Simulation summary

r2SCAN on r2SCAN+rVV10 geometries predicts that an m-Hf₀.₅Zr₀.₅O₂ (1̄11) slab in vacuum (P21/c, 6 cation layers) (Hf and Zr in alternate planes, with 2 H2O taken up on each face, doped with 1 Sr for Hf and 1 O vacancy per 44 Å² cell, dopants in the outermost cation layer at the face with the higher vacuum level before doping) (remark: not checked against measurements) has an energy of solution of rock-salt SrO with formation of monoclinic HfO₂ of -0.542 eV per Sr.